1. MnSbS₂Cl (C2/m): r2SCAN electron mass (along b) 0.22 m_e, electron mass (at 24° from the normal to the ab plane) 1.1 m_e, electron mass (at 13° from [10−1]) 5.4 m_e
2. Y₂NpPuO₈ (Pmmm): r2SCAN electron mass (along a) 2.5 m_e, electron mass (along b) 3.9 m_e, electron mass (along c) 4.7 m_e
3. InGeF₅ (C2/m): r2SCAN+rVV10 electron mass (along b) 0.57 m_e, electron mass (at 15° from c) 0.66 m_e, electron mass (at 15° from the normal to the bc plane) 1.9 m_e
4. Cs₂PtF₅ (P4/mmm): r2SCAN electron mass (along c) 0.16 m_e
5. Sr₆Cu₃P₅ (P4₂mc): r2SCAN+rVV10 electron mass (in the ab plane) 1.2 m_e, electron mass (along c) 0.49 m_e
6. Cs2As2OF10 (P21/m): r2SCAN electron mass (at 8° from the normal to the ab plane) 0.87 m_e, electron mass (at 8° from a) 1.1 m_e, electron mass (along b) 1.1 m_e
7. BaCa2PuCl8 (P2/m): r2SCAN+rVV10 electron mass (along b) 0.52 m_e, electron mass (at 8° from [101]) 0.85 m_e, electron mass (at 10° from [10−1]) 1.6 m_e
8. KPd₂(PO₄)₃ (R3̄): r2SCAN electron mass (in the ab plane) 3.8 m_e, electron mass (along c) 3.9 m_e
9. Rb3Ca2RhO6 (C2/m): r2SCAN electron mass (at 13° from [101]) 3.6 m_e, electron mass (along b) 4.0 m_e, electron mass (at 6° from [10−1]) 7.4 m_e
10. Zn₂Se₃O₈ (C2/c): r2SCAN electron mass (along [10−1]) 0.47 m_e, electron mass (along b) 3.2 m_e, electron mass (at 5° from [101]) 15 m_e
11. NaIn₂AlCl₆ (P3̄m1): r2SCAN+rVV10 electron mass (in the ab plane) 0.43 m_e, electron mass (along c) 5.4 m_e
12. ErAuO₃ (P2₁/m): r2SCAN electron mass (along b) 0.89 m_e, electron mass (at 19° from c) 0.92 m_e, electron mass (at 19° from the normal to the bc plane) 2.2 m_e
13. Nb₃AtBr₇ (P3m1): r2SCAN+rVV10 electron mass (in the ab plane) 5.3 m_e, electron mass (along c) 11 m_e
14. Na2TlGdO4 (Fmmm): r2SCAN electron mass (along a) 0.34 m_e, electron mass (along b) 0.37 m_e, electron mass (along c) 0.44 m_e
15. CsAcGeO₄ (P2₁/m): r2SCAN electron mass (at 8° from the normal to the ab plane) 0.43 m_e, electron mass (across that direction) 0.41 m_e
16. Cs2CeO3 (Cmc21): r2SCAN electron mass (along c) 36 m_e
17. Ba₂AgCuSe₂F₂ (P4̄m2): r2SCAN electron mass (in the ab plane) 0.31 m_e, electron mass (along c) 0.46 m_e
18. Ag2In2Se3S (C2): r2SCAN+rVV10 electron mass (at 2° from a) 0.094 m_e, electron mass (at 2° from the normal to the ab plane) 0.12 m_e, electron mass (along b) 0.12 m_e
19. NaCeS₂ (R3̄m): r2SCAN electron mass (in the ab plane) 6.4 m_e, electron mass (along c) 5.6 m_e
20. LuGaO₃ (P6₃/mmc): r2SCAN electron mass (in the ab plane) 0.34 m_e, electron mass (along c) 0.37 m_e
21. U₂CmO₆ (Cc): r2SCAN+U electron mass (along b) 6.9 m_e, electron mass (along c) 40 m_e
22. C₁₁H₁₁NO₅ (P1̄): r2SCAN+rVV10 electron mass (at 18° from [1−10]) 5.7 m_e, electron mass (along [110]) 12 m_e
23. Tl₃Y₂PuS₆ (C2/m): r2SCAN+rVV10 electron mass (at 3° from a) 9.0 m_e, electron mass (along b) 23 m_e
24. TlHgSbS₃ (P2₁/m): r2SCAN+rVV10 electron mass (along b) 0.15 m_e, electron mass (at 15° from the normal to the ab plane) 1.0 m_e, electron mass (at 15° from a) 1.7 m_e